Simulation summary

Zn₄S₃Te (Cm, No. 8)
functional: N12
enthalpy of formation: -0.61 eV/atom

MgCd₃TeS₂Se (Pm, No. 6)
functional: PET-MAD-S 1.6 (machine-learned potential)
polycrystalline transverse sound velocity: 1.768 km/s
θD from the mean sound velocity: 195.5 K

PtAlPb (F4̄3m, No. 216)
functional: PET-OMAD-S (machine-learned potential)
bulk elastic modulus: 107 GPa

Mg2Zn3Se4Te (R3m), -3.6% uniaxial strain along [1-100], other dimensions held
functional: DFT (r2SCAN)
strain energy Es: 9.377 meV/atom
uniaxial tensile stress (negative in compression): -3.351 GPa